Computed values

WC predicts that orthorhombic YAlO₃ (yttrium monoaluminate) in Imma has a mh* (harmonic average over directions) of 0.972 m_e.

DFT-PBE predicts that a sheet of MoS2 (+1.5% biaxial strain in its plane) has a mh* (harmonic average over directions) of 2.223 m_e, an energy relative to the unstrained structure of 6.405 meV atom⁻¹ and an average in-plane stress (tensile positive) of 2.341 N/m.

DFT (LDA) gives half-Heusler CoZrAs a mh* (harmonic average over directions) of 1.175 m_e, a GH of 94.63 GPa, a VRH Young's modulus of 241.4 GPa, an elastic stiffness coefficient c11 of 319.6 GPa and an elastic stiffness coefficient c12 of 108.9 GPa.

DFT (LDA) gives cubic MoBr₆ in Im3̄m a mh* (harmonic average over directions) of 2.100 m_e.

GLLB-SC gives trigonal Ag₃CsO₂ in P3̄m1 a mh* (harmonic average over directions) of 0.984 m_e.

DFT-PBE gives rhombohedral SnBi₂NiO₆ in R3 (remark: doubtful) a mh* (harmonic average over directions) of 4.118 m_e.

DFT-PBEsol gives Sn3Ge3N8 in R-3m (+2.25% biaxial strain in the (0001) plane) (remark: doubtful) a mh* (harmonic average over directions) of 1.112 m_e.

DFT-PBEsol predicts that rhombohedral AlIn₄P₅ in R3m (uniaxially strained by -2% along [0001]) has a mh* (harmonic average over directions) of 0.186 m_e, an energy relative to the unstrained structure of 3.514 meV atom⁻¹ and a uniaxial stress σ (positive in tension) of -2.276 GPa.

DFT-PBEsol predicts that monoclinic SiGe in Cm has a mh* (harmonic average over directions) of 0.135 m_e.

RPBE gives cubic Sn₃SiC₄ in P4̄3m a mh* (harmonic average over directions) of 0.506 m_e.

DFT-PBE gives Cd2SSe in P3m1 a mh* (harmonic average over directions) of 0.246 m_e.

PBE+D3 predicts that bayerite H3AlO3 in P21/c (-3% biaxial strain in the (100) plane) has a mh* (harmonic average over directions) of 1.329 m_e.

mBJ predicts that orthorhombic Li₃NO₄ in Pnma (remark: doubtful) has a mh* (harmonic average over directions) of 5.958 m_e.

DFT (LDA) predicts that Pb2ZrGeN4 in Cm (-3% biaxial strain in the (100) plane, other dimensions held) has a mh* (harmonic average over directions) of 0.566 m_e, an energy relative to the unstrained structure of 21.03 meV atom⁻¹ and a mean biaxial stress (tension positive) of -7.635 GPa.

GLLB-SC gives CsCdBr3 in Pm-3m (on the lattice of CsPbBr3) (remark: doubtful) a mh* (harmonic average over directions) of 1.904 m_e.

DFT-PBE gives rhombohedral LuYSe₂F₂ in R3̄m a mh* (harmonic average over directions) of 0.416 m_e.

DFT (LDA) predicts that monoclinic Ga₄ScYN₆ in Cm (remark: doubtful) has a mh* (harmonic average over directions) of 1.450 m_e.

DFT-PBE gives orthorhombic Zr₂LaCsO₆ in Amm2 (-3% uniaxial deformation along [010], cell otherwise fixed) a mh* (harmonic average over directions) of 1.409 m_e, an energy relative to the unstrained structure of 10.65 meV atom⁻¹ and a uniaxial stress σ (positive in tension) of -7.800 GPa.

DFT-PBEsol predicts that orthorhombic Ti₂SnCaO₆ in Pmm2 has a mh* (harmonic average over directions) of 1.171 m_e.

DFT-PBEsol predicts that beta-tridymite silicon(IV) oxide in P6₃/mmc (biaxially strained by +1% in the (0001) plane) (remark: doubtful) has a mh* (harmonic average over directions) of 1.488 m_e.

PBE+U gives tetragonal InVO₄ (indium orthovanadate) in I4₁/a (remark: doubtful) a mh* (harmonic average over directions) of 1.868 m_e.

RPBE gives tetragonal Ti₂PbBaO₆ in P4/mmm (remark: doubtful) a mh* (harmonic average over directions) of 1.570 m_e.

optB88-vdW gives rhombohedral LiInH₂F₂ in R3m a mh* (harmonic average over directions) of 0.896 m_e.

DFT (r2SCAN) predicts that LiI in Fm-3m (remark: doubtful) has a mh* (harmonic average over directions) of 0.825 m_e.